DFT results

Formula & Space group & Case & Method & Result \\
\hline
Cd$_2$PCl & R3m & - & PBE+D3(BJ) & lowest zone-center optical phonon frequency (negative if imaginary) 30.99 cm-1 \\
Sb2Se2Te & R-3m & - & rVV10 & C$_{44}$ 27.22 GPa \\
InGa$_5$N$_6$ & P31m & under biaxial strain of +1% in the (10$\bar{1}$0) plane & GFN1-xTB (tight binding) & energy difference ΔE with respect to the unstrained lattice 1.599 meV/atom; average of the two in-plane principal stresses (tension taken as positive) 1.847 GPa \\
Li$_6$SbBi & R$\bar{3}$m & under biaxial strain of +1% in the (0001) plane & DFT (PBEsol) & electron effective mass m* 0.34 mₑ \\
W2SSe3 & P-3m1 & - & PBE+D3(BJ) & enthalpy of formation -0.64 eV/atom \\
Ni$_2$AlO$_4$ & Fd$\bar{3}$m & - & PBE+U & V/N 9.9 Å3/atom \\
ordered Sn$_{0.25}$Si$_{0.25}$Ge$_{0.5}$ & Cm & ordered, space group Cm, 61% unlike pairs & GFN1-xTB (tight binding) & V/N 25.2 Å3/atom \\
Zn6SSe5 & Cm & - & PET-OMAD-S+D3(BJ) (machine-learned potential) & bulk modulus 70 GPa \\